DFT results

Calculations on monoclinic VAu<sub>5</sub> (P2/m) with HSE06 yield a density of states N(E) averaged over approximately E<sub>F</sub> ± 0.4 eV of 0.278 states/eV per atom, a spin polarization near E<sub>F</sub> of -8.78 % and a maximum atom-resolved spin moment of 2.625 μB.
With r2SCAN, we obtain for a neutral S vacancy defect (next to 4 Zn) in rhombohedral MgZn<sub>3</sub>S<sub>2</sub>Se<sub>2</sub> (R3m) (calculated in a cell of 32 atoms) a mean radial shift ⟨Δr⟩ of the defect's first neighbours (negative if inward) of -0.073 Å and a maximum host-atom displacement of 0.676 Å.
Calculations on tetragonal Zr<sub>10</sub>AlSnSb<sub>4</sub> (I422) with r2SCAN+SOC yield a density of states N(E) averaged over approximately E<sub>F</sub> ± 0.4 eV of 0.681 states/eV per atom.
With HSE06+D3(BJ), we obtain for TiZr2TaSe8 (P2/m) an average volume per atom of 21.9 Å³ per atom.